{"compound": "CaPb2BrCl5", "space_group": "Cm", "method": "r2SCAN meta-GGA", "remark": "doubtful: it includes the strain energy of another functional's geometry", "mixing energy relative to CaPb2Br6 and CaPb2Cl6 in the C2/m structure [meV atom⁻¹]": 2.586}